Na2InGaSe4 (I-42m) / r2SCAN+D3(BJ)-ATM+SOC / hole effective mass (harmonic mean over directions): 1.167 m_e
ZnCdCa2O4 (I-42m, no. 121) / DFT (LDA) / hole effective mass (harmonic mean over directions): 2.273 m_e
ZnBa2AsP (Ima2, no. 46) / MS1 / hole effective mass (harmonic mean over directions): 0.490 m_e / Ba2ZnAs2–Ba2ZnP2 mixing energy (Ibam endmembers as reference): 2.888 meV/atom
GaBP2 (P-4m2, no. 115) / PBEsol+D3 / hole effective mass (harmonic mean over directions): 0.245 m_e
ordered Hf0.5Ti0.5S2 (C2/c, no. 15) / r2SCAN+rVV10 / hole effective mass (harmonic mean over directions): 0.647 m_e
Al2S2ClBr (Cm, no. 8) / TASK (remark: doubtful) / hole effective mass (harmonic mean over directions): 1.333 m_e
Ga2Se5 (I4/m) / DFT (LDA) / hole effective mass (harmonic mean over directions): 0.524 m_e / arithmetic mean of the Voigt and Reuss shear moduli: 25.36 GPa / E_Hill: 59.34 GPa / C11: 63.98 GPa / C12: -3.07 GPa / C13: 15.87 GPa
Al2Ga3N4P (Imm2) / hybrid DFT (HSE06) (remark: doubtful) / hole effective mass (harmonic mean over directions): 0.373 m_e
InLiGeF6 (P312, no. 149) / DFT (r2SCAN) / hole effective mass (harmonic mean over directions): 1.380 m_e
In6CdSr3O12Te (R3m, no. 160) / DFT (PBEsol) (remark: doubtful) / hole effective mass (harmonic mean over directions): 7.947 m_e
CdBa2Sb2 (Cmc2_1, no. 36) / PBEsol+D3(BJ) / hole effective mass (harmonic mean over directions): 0.216 m_e
ThAg2Cs2S4 (C2/m, no. 12) / mTASK (remark: doubtful) / hole effective mass (harmonic mean over directions): 1.219 m_e
SiZr2TiO8 (Cmm2, no. 35) / vdW-DF-cx / hole effective mass (harmonic mean over directions): 2.231 m_e
Cd3STeSe (Cm, no. 8) / DFT (r2SCAN) / hole effective mass (harmonic mean over directions): 0.253 m_e / arithmetic mean of the Voigt and Reuss shear moduli: 15.22 GPa / E_Hill: 41.39 GPa / frequency of the highest optical mode at Γ in the computed cell: 265.6 cm⁻¹ / Cd3STe2–Cd3SSe2 mixing energy (P3m1 endmembers as reference): 4.258 meV/atom / Hill-averaged Poisson ratio: 0.359
ordered Ga0.5Al0.5Sb (Pmm2, no. 25) / DFT (PBEsol) / hole effective mass (harmonic mean over directions): 0.097 m_e / arithmetic mean of the Voigt and Reuss shear moduli: 30.23 GPa / E_Hill: 76.17 GPa / Hill-averaged Poisson ratio: 0.260 / Vickers hardness (empirical model): 4.564 GPa [observed: Ga0.5Al0.5Sb (alloy, F-43m): Knoop hardness = 335 kgf/mm² (polycrystal)]
In4BAsP2Sb2 (Cm) / DFT (r2SCAN) (remark: doubtful: the gap is so narrow that the bands may be inverted) / hole effective mass (harmonic mean over directions): 0.055 m_e
YSeF (P-6m2) / HLE16 / hole effective mass (harmonic mean over directions): 0.704 m_e
AsOBr (P4/nmm) / r2SCAN+D3(BJ) / hole effective mass (harmonic mean over directions): 0.664 m_e
CsKRb3F5 (Cm) / DFT (r2SCAN) (remark: doubtful) / hole effective mass (harmonic mean over directions): 6.589 m_e
MgHgZn2Se4 (I-42m) / DFT (PBEsol) / hole effective mass (harmonic mean over directions): 0.223 m_e / arithmetic mean of the Voigt and Reuss shear moduli: 20.12 GPa / E_Hill: 53.93 GPa / C11: 70.48 GPa / C12: 47.46 GPa / C13: 48.56 GPa
Ga3B2NP4 (R3m, no. 160) / HSE03 (remark: doubtful: the gap is so narrow that the bands may be inverted) / hole effective mass (harmonic mean over directions): 0.294 m_e
Pt3SnO8 (C2/m, no. 12) / DFT (PBEsol) / hole effective mass (harmonic mean over directions): 1.391 m_e / arithmetic mean of the Voigt and Reuss shear moduli: 88.71 GPa / E_Hill: 233.2 GPa / frequency of the highest optical mode at Γ in the computed cell: 750.9 cm⁻¹ / PtO2–SnO2 mixing energy (Pnnm endmembers as reference): 23.78 meV/atom / Hill-averaged Poisson ratio: 0.315
Ba4HfGe3O12 (P4/mmm) / DFT (LDA) (remark: doubtful) / hole effective mass (harmonic mean over directions): 1.137 m_e
ordered Zn0.5Hg0.5S (P3m1, no. 156) / DFT (PBEsol) (remark: doubtful: the gap is so narrow that the bands may be inverted) / hole effective mass (harmonic mean over directions): 0.164 m_e
SnCaC4N4S4 (C2, no. 5) / AK13 (remark: doubtful) / hole effective mass (harmonic mean over directions): 1.934 m_e
PbSrNa2Br6 (R3, no. 146) / DFT (PBEsol) (remark: doubtful) / hole effective mass (harmonic mean over directions): 2.208 m_e
In2BaO4 (I4_1/amd, no. 141) / hybrid DFT (HSE06) (remark: doubtful) / hole effective mass (harmonic mean over directions): 2.363 m_e
ZnHg2MgSeTe3 (Cm, no. 8) / DFT (r2SCAN) / hole effective mass (harmonic mean over directions): 0.164 m_e / frequency of the highest optical mode at Γ in the computed cell: 292.8 cm⁻¹ / Mg3ZnSeTe3–Hg3ZnSeTe3 mixing energy (Cm endmembers as reference): 0.334 meV/atom
AuKS2 (P4/mbm, no. 127) / TASK / hole effective mass (harmonic mean over directions): 2.121 m_e
Pb3SnSe3Te (R3m) / r2SCAN+rVV10 / hole effective mass (harmonic mean over directions): 0.100 m_e
SnZrHfBa3O9 (P3m1, no. 156) / DFT (r2SCAN) (remark: doubtful) / hole effective mass (harmonic mean over directions): 1.230 m_e
CuMgRbSe2 (Cmme, no. 67) / DFT (LDA) (remark: doubtful) / hole effective mass (harmonic mean over directions): 1.200 m_e